{"compound": "isolated (0001)-oriented La2O3 film with 6 cation layers, taken from the hexagonal P-3m1 structure", "system": "indexed on a 3.9 × 3.9 × 6.1 Å cell, 2×2 cell, bare, doped with 1 Al for La per 53 Å² cell, dopants in the outermost cation layer", "method": "one-shot HSE06 on r²SCAN+rVV10 orbitals and geometries", "remark": "the same calculation in r2SCAN+rVV10 missed its lab check; includes a lasting rearrangement of the host", "segregation energy relative to the film center (negative = favorable) [eV per Al]": -0.618}
{"compound": "Ti", "space_group": "P63/mmc", "system": "diffusion of interstitial phosphorus, in the fastest direction, within the (001) plane, under 1 bar each of PH3 and H2, as if the solution stayed dilute and no compound formed", "method": "PBEsol + harmonic transition-state theory on rescaled r²SCAN geometries and vibrations", "remark": "not checked against measurements; reaching this path from the most stable site may cost more; beyond the dilute limit, so only a formal value", "log₁₀ of the permeability Φ (atoms m⁻¹ s⁻¹) at 100 °C": 32.2, "log₁₀ of the permeability Φ (atoms m⁻¹ s⁻¹) at 400 °C": 28.4, "log₁₀ of the permeability Φ (atoms m⁻¹ s⁻¹) at 800 °C": 26.7}
{"compound": "hydroxylated m-HfO2(001) surface at a bridging OH coverage of 7.6 nm⁻²", "system": "band of the bend of OH bonded to two Hf (mixed with the Hf-O stretch of OH bonded to two Hf; the 3rd highest in wavenumber of 3 such; one mode per cell) at the reacting site after the step O-H* + O-MoO2Cl* → (O)2MoO2* + HCl (earlier: MoO2Cl2 binds at O-H and loses Cl as HCl), 1.1 nm² cell", "method": "rev-vdW-DF2", "remark": "such values missed their lab check in r2SCAN+rVV10; the product may have lower forms; less sure, as it couples to atoms that were held", "wave number (harmonic) [cm-1]": 488}
{"compound": "tetragonal rutile SnO2", "system": "mercury-for-tin substitution (Hg_Sn), net spin 1 μB at charge -1 and 0 μB at charge -2", "method": "HSE06", "remark": "such energies were too low in their lab check", "E_abs for electron photoemission to the conduction band from q = -2 (vertical) [eV]": 1.45, "vertical emission energy for radiative hole capture at charge state -2 [eV]": 1.41}
{"compound": "GaN", "system": "calcium-for-gallium substitution neighboring an iron-for-gallium substitution (Ca_Ga–Fe_Ga), charge 0, spin 2, about Cs symmetry, nucleus: Ga with 4 N at 1.94 to 1.98 Å, 3.17 Å from the atom with the most spin", "method": "HSE06", "remark": "the isotropic part lacks core polarization", "principal value of A(⁶⁹Ga) closest to zero [MHz]": 7.92, "middle principal value of A(⁶⁹Ga) by magnitude [MHz]": 8.68, "largest-magnitude principal value of the ⁶⁹Ga hyperfine tensor [MHz]": 11.9}
{"compound": "Zn2SnO4 (P4122) with H/(H+O) = 1.56% (7.7×10²⁰ cm⁻³)", "system": "periodic array of neutral dopants, site beside 3 Zn and 1 Sn, at the undoped r2SCAN lattice, site symmetry 1, no spin-orbit coupling", "method": "LAK on r²SCAN geometries", "remark": "not checked against measurements; the Fermi level is uncertain", "EF − EC [eV]": 0.803}
{"compound": "Ni(tmeda)Cl2* + Al(CH3)3* → Ni(tmeda)Cl* + Al(CH3)3Cl* on the Al-terminated NiAl(100) surface", "system": "tmeda: tetramethylethylenediamine", "method": "harmonic transition-state theory on RPBE//rev-vdW-DF2", "remark": "a bond is so stretched that an adsorbate may be little more than its pieces; the barrier may be far too high, as the path may not begin at the reactant's lowest pose; only an estimate, as no saddle converged", "log10(k_rev/s⁻¹) at 300 °C, per site at unit coverages": 8.5}
{"compound": "initially bare bixbyite Y2O3(111), after replacing 1.5 O per nm² by S", "system": "reaction O(surface) + H2S(g) → S(surface) + H2O(g), 1.94 nm² cell", "method": "RPBE//r²SCAN+rVV10", "remark": "not checked against measurements", "avg. reaction energy, zero to current coverage [eV]": -0.08, "average reaction energy from 0.5 per nm² to this coverage [eV]": -0.04}
{"compound": "gas-phase ligand exchange Cu(dmap)2 + SiH(CH3)3 → CuH(dmap) + Si(CH3)3(OCH(CH2N(CH3)2)(CH3))", "system": "dmap: 1-dimethylamino-2-propoxide", "method": "ωB97X-D3(BJ)", "molar activation entropy from infinitely separated reactants along the doublet reaction path at 1 bar and 298 K [J/(mol K)]": -196.3, "vibrational zero-point component of Δ‡H on the doublet PES referenced to the separated reactants [kJ mol⁻¹]": 4.1}
{"compound": "NO on Si0.5Ge0.5(100) whose Si–Ge dimers carry OH on Si and H on Ge, alternating sides along the row", "system": "coverage 0.82 per nm², reacted: its N on 1 Ge and 1 Si, inserted into a surface bond, and in the surface 1 Ge-Si bond opened", "method": "ωB97M-V//r²SCAN+rVV10", "remark": "not checked against measurements; one random arrangement of the alloy; other products may be lower", "reaction energy for chemisorption from the gas, with reaction at the surface (negative = exothermic) [eV]": -1.30}
{"compound": "CuAl2", "space_group": "I4/mcm", "system": "freestanding 1.1-nm-thick (100)-oriented thin film, 11 atomic layers, both faces Al-terminated and cut 1.09 Å above the next Al layer, with 3.5 F atoms/nm² adsorbed in an ordered layer on the top face, 300 K, current along [010]", "method": "RPBE on rescaled r²SCAN geometries", "remark": "not checked against measurements; partly reconstructed from the ideal cut", "ballistic-limit G/W (chemical potential shift Δμ = -0.2 eV) [G₀/nm]": 9.88, "ballistic-limit G/W (chemical potential shift Δμ = -0.1 eV) [G₀/nm]": 10.4, "ballistic-limit G/W (chemical potential shift Δμ = +0.1 eV) [G₀/nm]": 10.3, "ballistic-limit G/W (chemical potential shift Δμ = +0.2 eV) [G₀/nm]": 9.93}
{"compound": "PbSnSSe monolayer of the SnS structure type whose top side carries Sn and S and whose bottom side carries Pb and Se", "system": "relaxed from a polar start", "method": "HSE06 on r²SCAN+rVV10 geometries", "remark": "not checked against measurements; another form is lower than the polar one", "theoretical Eg [eV]": 1.92}
{"compound": "bare Mo(110)", "system": "band of the umbrella of CH3 bonded to Ga (one mode per cell) at the reacting site after the step GaMe3 → GaMe2* + Me*, 1.1 nm² cell", "method": "r²SCAN+rVV10", "remark": "not checked against measurements; the product may have lower forms", "infrared intensity per cell for polarization perpendicular to the surface [km/mol]": 0.0}
{"compound": "amorphous indium-zinc oxide (5:1 In:Zn)", "system": "O atom (bonded to 4 In at 2.09 to 2.49 Å) (the higher in coupling of 2 such), defect-free, quenched sample 3", "method": "r²SCAN with semicore states", "remark": "such values missed their lab check; a learned potential made the glass", "¹⁷O QCC (C_Q) [MHz]": 1.64}
{"compound": "Ge(111), with one H on each top Ge atom", "system": "band of the rock of CH3 bonded to N (mixed with the antisymmetric N-C stretch of CH3 bonded to N; the 3rd highest in wavenumber of 3 such; 6 modes per cell) at the reacting site after the step Ge-H* + Hf(NMe2)4 → Ge-Hf(NMe2)3* + HNMe2, 1.2 nm² cell", "method": "PBEsol", "remark": "the product may have lower forms", "intensity-weighted ⟨ν̃_harm⟩ [cm-1]": 1039}
{"compound": "TiO2 in the rutile structure with Ti partially replaced by Y and Mo (2 and 1, respectively, in 16 formula units)", "system": "lowest arrangement found, stress-free, space group P1", "method": "PBEsol", "remark": "not checked against measurements; the rutile cell is partly reconstructed; the rutile cell can't hold a distortion that may lower it", "frequency of the lowest optical mode at Γ in the 48-atom cell without LO-TO splitting [cm-1]": 46, "frequency of the highest zone-center optical mode (48 atoms per cell, no LO/TO splitting) [cm-1]": 842}
{"compound": "diamond cubic Si", "space_group": "Fd-3m", "system": "Au on Si's site next to Se on Si's site, net spin 1 μB at charge 0 and 0 μB at charge -1", "method": "r²SCAN + one-dimensional multiphonon theory with HSE06 coupling", "remark": "the carrier changes its orbital on the way; such values missed their lab check badly, and real capture can be far faster", "electron capture cross section by direct multiphonon emission at 300 K for the defect in charge state 0 [cm²]": 3.1e-16}
{"compound": "Nb2N", "space_group": "P-31m", "system": "Ga dissolved, rich limits set by the pure elements or spontaneous vacancies, ignoring other compounds", "method": "RPBE on r²SCAN geometries", "remark": "not checked against measurements", "equilibrium activation energy for diffusion by the interstitial mechanism, relative to its most stable site (Nb-rich limit) [eV]": 3.95, "equilibrium activation energy for diffusion by the interstitial mechanism, relative to its most stable site (N-rich limit) [eV]": 5.17}
{"compound": "H interstitial in amorphous In-Zn-O (In:Zn = 1:5)", "method": "HSE06", "remark": "a learned potential made the glass; not checked against measurements", "site-to-site spread (SD) of the lowest single-hop O–O proton transfer barrier, q = +1 [eV]": 0.24}
{"compound": "monoclinic ZrO2", "system": "selenium-for-oxygen substitution (Se_O), on the O site with 3 Zr neighbours at a mean 2.09 Å, net spin 0 μB at charge 0 and 1 μB at charge -1", "method": "r²SCAN", "remark": "one charge would lose its carrier to a band; from an extrapolated curve; such values missed their lab check", "ΔE_rel at q = -1, initial geometry q = 0 [eV]": 0.47, "S (q = -1, from the q = 0 geometry)": 11}
{"compound": "α-cristobalite SiO2(101) with a single-silanol density of 4.9 nm⁻²", "system": "band of the antisymmetric deformation of CH3 bonded to Al (4 modes per cell) at the reacting site after the step Hf-O-H* + AlMe3 → Hf-O-AlMe2* + CH4 (earlier: HfCl4 binds at O-H and loses Cl as HCl, then H2O replaces the grafted group's Cl with OH, releasing HCl (three times)), 1.6 nm² cell", "method": "r²SCAN+rVV10", "remark": "such values missed their lab check in r2SCAN+rVV10; the product may have lower forms", "intensity-weighted ⟨ν̃_harm⟩ [cm-1]": 1444, "ν̃_harm with H replaced by ²H [cm-1]": 1043}
{"compound": "amorphous gallium-zinc oxide (2:1 Ga:Zn)", "system": "Ga atom (neighbours O at 1.83, 1.83, 1.83 and 1.89 Å; nearest metal Zn at 2.73 Å; 3.57 Å from the defect) at interstitial H (charge +1; as a hydroxyl; nearest metals Ga at 2.2 Å, Ga at 2.4 Å, Ga at 2.6 Å, Ga at 3.1 Å and Zn at 3.3 Å)", "method": "r²SCAN", "remark": "not checked against measurements; a learned potential made the glass; without the cell's charged background, about 0.2 eV higher per unit of positive charge; with the core hole its sign may differ", "initial-state chemical shift of the Ga 1s binding energy from its mean in the defect-free film [eV]": -0.18, "initial-state ΔBE(Ga 1s) vs. the same atom without the defect [eV]": -0.40}
{"compound": "hydroxylated α-Al2O3(1-102), with 4.1 terminal OH and 4.1 bridging OH per nm²", "system": "O atom (bonded to H and C, and to Al of the surface; accepting an H bond from O, donating an H bond to O) of intact adsorbed MeOH, coverage 0.82 per nm²", "method": "HSE06 ΔSCF on r²SCAN+rVV10 geometries", "remark": "not checked against measurements", "chemical shift ΔEb of the O 1s binding energy relative to O bound to H and C in gaseous methyl alcohol [eV]": -0.58}
{"compound": "Si-O bond-breaking step in wet etching of low-k SiCOH (modeled by the Si(OSiH3)(CH3)2-OSiH3 cluster) by aqueous H2PO4⁻", "system": "3 further explicit waters, etchant at 1 mol/L, associative path", "method": "r²SCAN-D4/SMD//B3LYP-D4", "remark": "this method missed its lab check; the change with temperature is unreliable", "common logarithm of the transition-state theory (TST) rate per bond per second in 1 molar etchant at 80 °C": -0.6, "common logarithm of the transition-state theory (TST) rate per bond per second in 1 molar etchant at 160 °C": 0.0}
{"compound": "single Fe adatom on fully H-passivated 4H-SiC(0001), one H on every outermost Si atom", "system": "including any reaction with the surface", "method": "rev-vdW-DF2", "remark": "the same calculation in r2SCAN+rVV10 missed its lab check; it reacts with the surface, and a lower structure may well be missing", "Eb = E_slab + E_atom − E_slab+atom [eV]": 2.07}
{"compound": "elementary step Co(PF3)3* → Co(PF3)2* + PF3* on CoSi2(110) with mixed Co/Si termination", "method": "RPBE//rev-vdW-DF2", "remark": "this method puts whole depositions too far uphill", "ΔE_rxn (species adsorbed separately) [eV]": -0.44}
{"compound": "Ti5Si3", "space_group": "P63/mcm", "system": "diffusion of interstitial hydrogen, at the highest saddle for diffusion along [001], H next to 3 Ti", "method": "r²SCAN", "minimum H-Ti distance [Å]": 1.84, "distance from H to the nearest ideal Ti lattice site [Å]": 1.86, "site-to-site distance d for the H jump [Å]": 2.56}
{"compound": "the reaction CH3NH2* → CH2NH2* + H* on Al/Cu-terminated η2-CuAl(001) (axes b < c < a)", "method": "RPBE//rev-vdW-DF2", "Ea from the adsorbed reactant [eV]": 1.64, "apparent activation barrier, referenced to the gas-phase reactant [eV]": 0.84}
{"compound": "W2C", "space_group": "P-31m", "system": "interstitial fluorine (F_i), most stable site, F next to 8 C and 6 W, F taken from HF with release of H2", "method": "r²SCAN", "remark": "not checked against measurements", "solution energy without ZPE correction [eV]": 2.74, "heat of solution with zero-point correction [eV]": 2.66}
{"compound": "C dangling bond (backed by three C, a C on a Si site of the top layer) with added O near the interface of SiO2 on the polar faces of 4H-SiC (model 4)", "system": "1.1 Å into the 4H-SiC from interface 1, the Si face, (0001), of 4H-SiC against SiO2", "method": "HSE06", "remark": "one site in one model; shallow levels aren't counted; a lower structure may be missing; the passivant also bonds to other atoms; the defect moves or rebonds away from this site; its depth differs with its charge", "stable charge state at the VBM of 4H-SiC [e]": 1, "equilibrium defect charge with EF aligned to the bottom of the conduction band of 4H-SiC [e]": -1}
{"compound": "low-density amorphous InGaZnO4 (5.53 g/cm³)", "system": "O atom (bonded to 3 In and 1 Zn; 2.69 Å from the defect) at an O vacancy holding two H (charge 0; as two H on metals; the missing O was bonded to 3 In and 1 Ga; nearest metals Ga at 1.9 Å, In at 2.3 Å, In at 2.4 Å, In at 2.8 Å and Zn at 3.3 Å)", "method": "r²SCAN", "remark": "not checked against measurements; a learned potential made the glass; includes a lasting rearrangement of the glass; with the core hole its sign may differ", "initial-state chemical shift of the O 1s binding energy from its mean in the defect-free film [eV]": 0.12, "initial-state ΔBE(O 1s) vs. the same atom without the defect [eV]": 0.15}
{"compound": "ZrSi2", "space_group": "Cmcm", "system": "dissolved W, rich limits set by the pure elements or spontaneous vacancies, ignoring other compounds", "method": "PBEsol on r²SCAN geometries", "remark": "not checked against measurements", "equilibrium activation energy for diffusion by the interstitial mechanism, relative to its most stable site (Zr-rich limit) [eV]": 3.82, "equilibrium activation energy for diffusion by the interstitial mechanism, relative to its most stable site (Si-rich limit) [eV]": 4.79}